First-principles data

HISS run on monoclinic zirconia, Se substituting for O, 3-fold Zr-coordinated O site, mean distance 2.09 Å, total magnetic moment 0 μB for q = +4 and 1 μB for q = +3, metastable configuration for q = +4 (remark: it has rearranged away from the named sites; one charge is never the lowest (negative U); this method missed its lab check) finished: trap level E_t − E_v (4+/3+) = 2.73 eV, trap depth E_c − E_t (4+/3+) = 3.41 eV
HSE06 run on alpha-Al2O3 (R-3c), Hf on Al's site next to interstitial H, in its lowest form at each charge (remark: not checked against measurements) finished: trap level E_t − E_v (0/1-) = 7.56 eV, pressure coefficient of the (0/-1) charge transition level with respect to the valence band edge = 15 meV/GPa, pressure dependence of the (0/-1) level depth below E_C, d(E_C − E_T)/dP = 36 meV/GPa
DD-r2SCAN run on cassiterite (tin dioxide), pair made of Al substituting for Sn and Zn substituting for Sn, energetically preferred configuration in each charge state (remark: the pair may not be bound; not checked against measurements) finished: trap level E_t − E_v (2-/3-) = 2.87 eV, pressure coefficient of the (-2/-3) charge transition level with respect to the valence band edge = 5 meV/GPa, pressure dependence of the (-2/-3) level depth below E_C, d(E_C − E_T)/dP = 48 meV/GPa
DD-PBE0 on r2SCAN geometries run on an extra Mo atom in hydrogenated amorphous silicon carbonitride (SiCN:H) with 21% H, mean over cells' lowest sites (remark: not checked against measurements; the glass is a bond-switching model; the guest binds to a flaw of the glass in some cells; inside a band) finished: trap level E_t − E_v (4+/3+) = -0.31 eV
HSE06 + a hydrogenic model with r2SCAN's band mass run on Bi₃SbTe₆ (R-3m), Br substituting for Te, chemically ordered alloy, 3a site, 6 Bi neighbors, mean bond length 3.26 Å (remark: spin-orbit coupling matters here, and is left out; this method missed its lab check) finished: trap level E_t − E_v (1+/0) = 0.72 eV, trap depth E_c − E_t (1+/0) = 0.00 eV
HSE06 run on CaF2 (Fm-3m), La on Ca's site next to Na on Ca's site, in its lowest form at each charge (remark: not checked against measurements) finished: trap level E_t − E_v (0/1-) = 9.07 eV, pressure coefficient of the (0/-1) charge transition level with respect to the valence band edge = 33 meV/GPa, pressure dependence of the (0/-1) level depth below E_C, d(E_C − E_T)/dP = 43 meV/GPa
DD-RSH-CAM run on monoclinic hafnium oxide (P2₁/c), Er substituting for Hf (remark: this method missed its lab check; 4f levels left out) finished: trap level E_t − E_v (1+/1-) = 1.54 eV, trap depth E_c − E_t (1+/1-) = 5.30 eV
HSE06 run on 2H-molybdenum disulfide, H in an interstitial position, net spin moment: 0 μB for charge +1, 1 μB for charge 0 finished: trap level E_t − E_v (1+/0) = 0.91 eV, trap depth E_c − E_t (1+/0) = 0.43 eV
r2SCAN with HSE06 band edges run on trigonal lithium niobate, Er substituting for Nb (remark: the host's gap is unsure; the carriers probably lie mostly on the host's atoms; 4f levels left out) finished: trap level E_t − E_v (0/2-) = 1.40 eV, trap depth E_c − E_t (0/2-) = 3.63 eV
DD-r2SCAN run on bixbyite In2O3 (Ia-3), Sn on In's site next to a vacancy of O, on the In site with 6 O neighbours at a mean 2.19 Å, net spin 1 μB at charge +2 and 0 μB at charge +1 (remark: one charge is never the lowest (negative U); the pair isn't bound at some charges) finished: trap level E_t − E_v (2+/1+) = 2.58 eV, trap depth E_c − E_t (2+/1+) = 0.94 eV
r2SCAN with HSE06 band edges run on Al₇BN₈ (Cm), Cr substituting for Al, ordered alloy, Wyckoff position 4b, coordinated by 4 N at an average distance of 1.90 Å (remark: less sure for a partly filled d or f shell; the host's gap may be too narrow; this method missed its lab check) finished: trap level E_t − E_v (1-/2-) = 4.56 eV, trap depth E_c − E_t (1-/2-) = 0.52 eV
HISS run on IGZO (InGaZnO₄) (P2/m), pair made of Li substituting for Zn and N substituting for O, cation-ordered structure, O site coordinated by 2 Ga + 2 Zn (mean distance 2.03 Å), total magnetic moment 1 μB for q = -1 and 0 μB for q = -2 (remark: the pair isn't bound at some charges; this method missed its lab check) finished: trap level E_t − E_v (1-/2-) = 3.60 eV, trap depth E_c − E_t (1-/2-) = 0.44 eV
r²SCAN run on β-Si3N4 (P63/m), Ge on Si's site next to interstitial H, net spin 1 μB at charge -2 and 0 μB at charge -3, in a metastable form at charge -3 (remark: it has rearranged away from the named sites; one charge is never the lowest (negative U); the pair isn't bound at some charges; one charge would lose its carrier to a band; this method missed its lab check) finished: trap level E_t − E_v (2-/3-) = 5.12 eV, trap depth E_c − E_t (2-/3-) = -0.13 eV
HSE06 run on hafnium silicate (HfSiO₄) (I4₁/amd), pair made of B substituting for Si and Ti substituting for Hf, energetically preferred configuration in each charge state (remark: the pair may not be bound; not checked against measurements) finished: trap level E_t − E_v (2-/3-) = 6.47 eV, pressure coefficient of the (-2/-3) charge transition level with respect to the valence band edge = 48 meV/GPa, pressure dependence of the (-2/-3) level depth below E_C, d(E_C − E_T)/dP = -23 meV/GPa
HSE06 run on 4H-silicon carbide, pair made of a Si-on-C antisite defect and H in an interstitial position, C(h) site, total magnetization 1 μ_B (q = 0) and 0 μ_B (q = -1), metastable structure at q = -1 (remark: one charge is never the lowest (negative U)) finished: trap level E_t − E_v (0/1-) = 1.79 eV, trap depth E_c − E_t (0/1-) = 1.35 eV
r2SCAN with HSE06 band edges + a polaron self-interaction correction run on InAl3As4 (P-43m), Cu on In's site, an ordered alloy (remark: less sure for a partly filled d or f shell; this method missed its lab check) finished: trap level E_t − E_v (1-/2-) = 1.22 eV, trap depth E_c − E_t (1-/2-) = 0.93 eV